SrNb2O4 (space group Pbcm), at 300 K by r2SCAN → median mean free path Λ of thermal energy carriers 35 nm, median phonon group velocity (heat-carrying modes) 3.6 km s⁻¹, median relaxation time of heat-carrying phonons 11 ps